Simulation summary

| Compound | Space group | System | Theory | Result |
|---|---|---|---|---|
| LiAlH4 | P21/c | reaction: emptying_H2 | the RPA on a reaction (on r²SCAN's orbitals) | mean energy to give off all its H2 by the RPA 0.50 eV per molecule |
| orthorhombic magnesium silicon nitride | Pna21 | - | diffusion Monte Carlo on cohesion (with LDA's fixed nodes) | cohesive energy by diffusion Monte Carlo 5.36 eV per atom |